Computed values

Formula	Symmetry	System	Functional	Remark	Result	measured
W2Se3Te	-	sheet	PBE	-	hole mass (harmonic mean over directions) 0.459 m_e	-
LaYAl2O6	Fm-3m	-	rSCAN	-	hole mass (harmonic mean over directions) 0.814 m_e	-
SrAl2Se4	Cccm	using the SrGa2Se4 cell parameters	rSCAN	doubtful	hole mass (harmonic mean over directions) 0.730 m_e	-
BaSnGe3O9	P-6c2	+3.6% biaxial strain in (10-10), no Poisson relaxation	PBEsol	doubtful	hole mass (harmonic mean over directions) 2.977 m_e; energy relative to the unstrained cell 25.64 meV/atom	-
CsCu2Cl3	Cmcm	+4.5% biaxial strain in the (001) plane, other dimensions held	r2SCAN	doubtful	hole mass (harmonic mean over directions) 5.048 m_e	-
KInTe2	I4/mcm	-	GLLB-SC	-	hole mass (harmonic mean over directions) 0.711 m_e	-
GeSi2N4	Pm	at 1.5 GPa	PBEsol	-	hole mass (harmonic mean over directions) 1.155 m_e	-
MgMnSe2	I4_1/amd	-	PBEsol	doubtful	hole mass (harmonic mean over directions) 0.551 m_e	-
PbSrHf2O6	Amm2	-	LDA	doubtful	hole mass (harmonic mean over directions) 1.413 m_e	-
cubic SbRb3	-	-	LDA	doubtful: the gap is so narrow that the bands may be inverted	hole mass (harmonic mean over directions) 0.796 m_e	-
PbMgSeTe	P3m1	at 4.5 GPa	revTPSS	-	hole mass (harmonic mean over directions) 0.416 m_e	-
HfSi5C6	P3m1	-	PBE	-	hole mass (harmonic mean over directions) 0.794 m_e	-
Sr2PbTiO6	P4mm	under uniaxial strain of -0.5% in the [100] direction	PBE	-	hole mass (harmonic mean over directions) 1.532 m_e	-
ordered Mg0.5Zn0.5O	Cm	under uniaxial strain of +4.5% in the [010] direction	r2SCAN+rVV10	-	hole mass (harmonic mean over directions) 1.316 m_e	-
TiO2	P3_221	ε_biax = +1.2% in the (11-20) plane	GFN1-xTB (tight binding)	-	hole mass (harmonic mean over directions) 2.665 m_e; energy relative to the unstrained cell 1.259 meV/atom; mean in-plane stress, positive in tension 0.990 GPa	unstrained TiO2 (anatase, I41/amd): hole mass = 0.8 m_e (298 K)
MgCd2ZnTe4	I-4	-0.5% biaxial strain in the (001) plane	PBE	-	hole mass (harmonic mean over directions) 0.223 m_e; energy relative to the unstrained cell 0.282 meV/atom; mean in-plane stress, positive in tension -0.215 GPa	-
ordered MgS0.6Se0.4	R3m	-	PBEsol	-	hole mass (harmonic mean over directions) 0.733 m_e	-
HfZrGe2O8	I-4	ε_biax = +1.5% in the (100) plane	PBEsol	doubtful	hole mass (harmonic mean over directions) 1.275 m_e	-
SnSi2Ge3	Cc	ε_biax = +0.75% in the (001) plane	r2SCAN	-	hole mass (harmonic mean over directions) 0.113 m_e; energy relative to the unstrained cell 1.319 meV/atom; mean in-plane stress, positive in tension 1.318 GPa	-
CdI2-type MgCl2	-	ε_biax = +0.5% in the (0001) plane	PBEsol	-	hole mass (harmonic mean over directions) 1.265 m_e	-
LuYAl2O6	P4/mmm	at 4.5 GPa	PBEsol	-	hole mass (harmonic mean over directions) 0.724 m_e	-
CsSnClI2	Pmmm	-	RPBE+D3	-	hole mass (harmonic mean over directions) 0.329 m_e	-
Zr2TiSiO8	Cmmm	under uniaxial strain of -2% in the [100] direction	r2SCAN	-	hole mass (harmonic mean over directions) 1.931 m_e; energy relative to the unstrained cell 5.302 meV/atom; uniaxial stress, positive in tension -7.796 GPa	-
SnPtS4	P-3m1	ε_biax = +1.5% in the (0001) plane	PBE+D3(BJ)	-	hole mass (harmonic mean over directions) 1.034 m_e; energy relative to the unstrained cell 4.722 meV/atom; mean in-plane stress, positive in tension 2.534 GPa	-